Computed values

compound, space group, case, theory, work function [eV]
strontium magnesium palladium germanide SrMgPdGe2, "I-4m2, no. 119", "(100) face, t_film = 6.4 Å", PBEsol, 3.72